formula & system & method & remark & result \\
\hline
substrate-free 1L 2H-WS$_{2}$ with one Mn adatom & - & DFT-HSE06 & - & most stable charge with Fermi level in mid gap 1 e; highest stable charge 1 e; lowest stable charge 0.00 e \\
P substituting for Mo in free-standing monolayer 2H-MoS$_{2}$ & - & dielectric-dependent range-separated hybrid r²SCAN & - & most stable charge with Fermi level in mid gap 0.00 e; highest stable charge 1 e; lowest stable charge -1 e \\
a vacancy of In beside an adatom of H in free-standing monolayer InSe & - & DFT-HSE06 & - & most stable charge with Fermi level in mid gap 0.00 e; highest stable charge 2 e; lowest stable charge 0.00 e \\
Si_Sn in free-standing puckered monolayer SnS & - & r²SCAN+rVV10 & - & most stable charge with Fermi level in mid gap 0.00 e \\
α-stannous oxide & interstitial Si atom, chemical potentials referenced to the elemental phases & r²SCAN+rVV10 with HSE06 band edges & an unsure finite-size correction; a lower state may be missing; not checked against measurements & most stable charge with Fermi level in mid gap 2 e \\
Sc substituting for W in free-standing monolayer 2H-WSe$_{2}$ & - & r²SCAN+rVV10 & a further charge may be stable & most stable charge with Fermi level in mid gap -1 e \\
Pb substituting for Se in free-standing monolayer 2H-MoSe$_{2}$ & - & dielectric-dependent range-separated hybrid r²SCAN & - & most stable charge with Fermi level in mid gap 0.00 e; highest stable charge 1 e; lowest stable charge -1 e \\
OH on Se's site in free-standing monolayer GeSe (puckered) & - & rev-vdW-DF2 & - & most stable charge with Fermi level in mid gap -1 e \\
Ti on W's site in free-standing monolayer 2H-WTe2 & - & DFT-HSE06 & - & most stable charge with Fermi level in mid gap -1 e; highest stable charge 0.00 e; lowest stable charge -2 e \\